Calculated properties

Calculations on the reaction SiF4* → SiF3* + F* on Si-terminated MnP-type RhSi(011) (axes b < a < c) precovered with 15.2 Si per nm² (1.58 nm² cell) with optB88-vdW//rev-vdW-DF2 (remark: the same calculation in rev-vdW-DF2 missed its lab check on clean surfaces' barriers; it binds differently on the clean surface) yield a ΔΔE_TS (covered − clean, each vs. gas phase) of 0.11 eV.
With r2SCAN, we obtain for a Zn atom (bonded to 3 O and 1 H; to 4 O without the defect; 1.79 Å from the defect) at an O vacancy holding one H (charge +1; as H on metal; the missing O was bonded to 1 In, 1 Ga and 1 Zn; nearest metals Ga at 1.9 Å, Zn at 1.9 Å, In at 2.2 Å, Ga at 3.5 Å and Ga at 3.5 Å) in a-InGaZnO4 obtained at a quenching rate of 3 K ps⁻¹ (remark: such values missed their lab check; a learned potential made the glass) a ⁶⁷Zn quadrupole coupling C_Q (eQV_zz/h) of 18.7 MHz and a η_Q of 0.69.
Calculations on gaseous SnH3(NHMe) (name: trihydrido(methylamido)tin) with G0W0@ωB97X-D3(BJ)//ωB97X-D3(BJ) yield a vertical ionization energy from occupied level 1 (counted from the HOMO, degenerate levels as one) of 9.0 eV.
With r²SCAN+rVV10, we obtain for W_5 on clean monoclinic WO3(001) (most stable structure located, not reacted with the substrate) (remark: this method missed its lab check; may include a change of the surface itself) an E_form per atom (vs. bulk metal) of 2.24 eV and an E_bind per atom, free-atom reference (positive = stable) of 6.11 eV.
Calculations on polar orthorhombic HfO2 (space group 29) with cation-site Y at 6.25% and compensating O vacancies on 1.56% of the O sublattice ((111) layer, -1% biaxial strain, one quasi-random Hf30Y2O63 structure, lowest polarization-inversion path found with no constraint on the path, 32 formula units) with r²SCAN+rVV10 (remark: not checked against measurements) yield a transition-state energy for polarization switching, relative to the initial polar state of 41.3 meV per formula unit.
Calculations on the P_{Ga} defect in zinc-blende GaP in F-43m, No. 216 (charge -1, spin 1/2, about C3v symmetry, nucleus: P with 1 P at 2.29 Å and 3 Ga at 2.35 to 2.36 Å, 2.29 Å from the atom with the most spin, mean of 3 alike) with PBEsol on HSE06 geometries (remark: the isotropic part lacks core polarization; in a test radical the isotropic part was over 25% off the all-electron value) yield an isotropic hfcc a(³¹P) of 140 MHz and a ³¹P dipolar HFC A_dip (A∥ = A_iso + 2A_dip) of 30.9 MHz.
Calculations on an O vacancy with 2 Al in place of Hf and Zr beside it near the interface of orthorhombic Hf0.5Zr0.5O2(100) on amorphous SiO2 (depth into orthorhombic Hf0.5Zr0.5O2 from interface 1: 0.3 Å) with HISS (remark: one site in one model; a metastable level in HSE06; involves a charge at which the stack's own anions bond to each other; the same calculation in HSE06 missed its lab check) yield an ε(+2/+1) above the valence band of orthorhombic-phase Hf0.5Zr0.5O2 of 2.48 eV.
Calculations on the reaction GaCH3(g) → GaCH3* (adsorption of a growth species) on clean AlAs(001)-c(4×4)β (1.28 nm² cell) with r²SCAN+rVV10 (remark: a bond of the slab itself opens) yield a shortest bond from the adsorbed Ga to the surface's As of 2.58 Å, a Hirshfeld charge of the adsorbed Ga atom of 0.21 e and a Hirshfeld charge of the adsorbed C atom of -0.23 e.
Calculations on a cluster of 3 cobalt atoms on the (101) face of α-cristobalite SiO2 bearing 4.9 NH2 groups per square nanometer (most stable isomer lying flat on the surface) with r²SCAN+rVV10 (remark: may include a change of the surface itself; the surface is metastable, as it has a lower form; the flat form isn't level) yield a r_min(Co-Co) within the cluster of 2.24 Å, a closest contact with a surface N atom of 2.06 Å, a sum of the Bader charges of the cluster atoms of -0.02 e, a Σm_Hirshfeld over the cluster atoms (spin only) of 6.8 μB and a cluster–substrate binding energy excluding the relaxation of the detached cluster (positive = bound) of 2.02 eV.
With r²SCAN on HSE06 geometries, we obtain for the Pb_{Hf} defect in monoclinic HfO2 (charge -1, spin 1/2, about C1 symmetry, nucleus: O with 2 Hf at 2.02 to 2.04 Å and 1 Pb at 2.29 Å, 2.29 Å from the atom with the most spin) (remark: this charge is never the stable one) an electric quadrupole interaction constant eQV_zz/h of O-17 of 1.05 MHz and an atomic spin population (Voronoi partitioning) of 0.063 electrons.
With optB86b-vdW on r²SCAN geometries, we obtain for In diffusing interstitially in TaSi2 in P6_222, No. 180 (remark: not checked against measurements) an energy barrier for migration parallel to [001] of 1.93 eV, an activation energy for migration in three dimensions of 2.21 eV and a dissolution energy of In at the rate-limiting saddle point (reference: bulk indium) of 7.55 eV.
Calculations on the P_{i} defect in zinc-blende InP in F-43m, No. 216 (overall spin moment 0 μB when the defect charge is +3, 1 μB when it is +2) with DD-r²SCAN (remark: one charge is never the lowest (negative U); such values missed their lab check) yield a vertical emission energy for radiative capture of an electron by the defect in charge state +3 of 0.51 eV and a vertical optical ionization energy, hole to the valence band, initial charge state +3 of 0.97 eV.
Calculations on an extra O atom in amorphous NbN (in one cell, at the most stable site, with nearby atoms Nb 2.09, Nb 2.15, Nb 2.25, Nb 2.39 Å away, without zero-point energy) with PBEsol on rescaled r²SCAN geometries (remark: not checked against measurements; a most stable site has a host atom moved to another place, and a lower one may have been missed; a learned potential made the glass) yield a solution energy E_sol at the lowest-energy site (per atom, referenced to triplet O2 gas) of -3.74 eV.
Calculations on Ti on Al's site in InAl3As4 in P-43m (an ordered alloy) with G0W0 from r²SCAN + r²SCAN relaxation energies (remark: less sure for a partly filled d or f shell; not converged with the cell's size; not checked against measurements) yield a (1+/0) level relative to the valence band maximum of 1.08 eV.
Calculations on V2AlC in P6_3/mmc, No. 194 (MAX phase, (10-10)[-12-10] shear, other stresses relaxed) with r2SCAN yield a volumetric strain at a shear strain of 21% of 1.1 %, a volumetric strain at a shear strain of 24.5% of 1.1 %, a volumetric strain at a shear strain of 26.2% of 1.0 % and a volumetric strain at a shear strain of 28% of 0.9 %.
Calculations on polar orthorhombic (Pca21) HfO2 with Ba on 6.25% of the cation sites and Ta on 12.5% of the cation sites (stress-free, one quasi-random Hf26Ta4Ba2O64 cell) with r²SCAN+rVV10 yield a Ta effective coordination number of 6.5, an average bond length of Ta of 2.042 Å, a Hf effective coordination number of 6.6, an average bond length of Hf of 2.132 Å, a Ba effective coordination number of 6.8 and an average bond length of Ba of 2.504 Å.
With PBEsol, we obtain for aluminum- and silicon-doped HfO2 in the nonpolar Pbcn o-phase (12.5% and 6.25% of cation sites, respectively) with a compensating oxygen deficiency of 3.12% of the O sites (relaxed lattice parameters and positions (zero stress), one Hf26Al4Si2O62 SQS, no configurational averaging) (remark: not checked against measurements) a calculated energy gap (counting any defect levels) of 4.16 eV.
With ωB97M-V/C-PCM//B3LYP-D4, we obtain for aqueous-phase Si–H scission of SiH(OH)2-H by the HF2⁻ ion (3 additional explicit H₂O, etchant at 1 mol L⁻¹, associative reaction path) (remark: this method missed its lab check; the change with temperature is unreliable) a log10 of the reaction rate per bond in 1/s from the Eyring equation at 80 °C with 1 M etchant of 3.7.
With r2SCAN, we obtain for the Ca_{Sn} defect in cassiterite (SnO2) (overall spin moment 1 μB when the defect charge is -1, 0 μB when it is -2) (remark: from an extrapolated curve; such barriers missed their lab check, and real ones can be far lower) a hole capture barrier E_b (classical, CCD, initial charge state q = -2) of 0.02 eV.
With optB88-vdW//rev-vdW-DF2, we obtain for the reaction Co(EtCp)2* → Co(EtCp)* + (EtCp)* on Si-terminated CoSi2(111) precovered with 5.4 Cl per nm² (surface cell area 1.49 nm²) (remark: the same calculation in rev-vdW-DF2 missed its lab check on clean surfaces' barriers; the saddle has no imaginary mode on a rigid slab; DFT didn't follow the whole path; the saddle is mainly another motion than the bond's breaking; the clean surface's value is doubtful) a ΔΔE_TS (covered − clean, each vs. gas phase) of -0.44 eV.
With r2SCAN, we obtain for the (Ga_{Al} + Ge_{Al}) complex in alpha-Al2O3 (in the q = -1 charge state) (remark: such values missed their lab check) an average change in oxygen 1s binding energy from its perfect-crystal value for 3 atoms 1.6 Å from the defect center (initial-state approximation) of -0.76 eV, an initial-state O 1s core-level binding energy shift relative to the pristine crystal, averaged over 3 atoms at 2.9 Å from the defect center (lower value of 2 inequivalent site types at that distance) of -0.95 eV, an initial-state O 1s core-level binding energy shift relative to the pristine crystal, averaged over 3 atoms at 2.9 Å from the defect center (higher value of 2 inequivalent site types at that distance) of -0.32 eV and an average change in oxygen 1s binding energy from its perfect-crystal value for 2 atoms 4.6 Å from the defect center (initial-state approximation) of -0.60 eV.
With r²SCAN+rVV10, we obtain for a Cr adatom on Ti(0001) (remark: this method missed its lab check on metal adatoms) an adsorption energy referenced to the isolated gas-phase atom (negative if bound) of -2.904 eV.
Calculations on a Zn atom (bonded to 4 O; 3.26 Å from the defect) at an O vacancy holding one H (charge -1; as H on metal; the missing O was bonded to 1 Ga and 3 Zn; nearest metals Ga at 1.7 Å, Zn at 1.8 Å, Zn at 2.3 Å, Zn at 2.6 Å and Zn at 3.1 Å) in amorphous gallium zinc oxide with an atomic Ga:Zn ratio of 1:5 with r2SCAN (remark: not checked against measurements; a learned potential made the glass; it may ionize in a larger cell; metals trap two of the electrons, and in HSE06 such forms are almost never as stable as charge +1; without the cell's charged background, about 0.2 eV higher per unit of positive charge; with the core hole its sign may differ) yield a Zn 1s binding energy shift in the initial-state approximation, relative to the Zn mean in the pristine film of -0.11 eV and a ΔE_B(Zn 1s, initial state) with respect to the same site in the defect-free cell of -0.08 eV.
With HSE06, we obtain for the N_O centre near the interface of Al2O3-capped GaN(0001) (a-Al2O3/GaN(000-1) N-face, interface 2, 1.1 Å into the a-Al2O3, site bonded to 3 Al) (remark: one site in one model; this method missed its lab check) an isotropic 14N hyperfine splitting constant of the atom bearing the most spin density, in the 0 charge state of 26.5 MHz.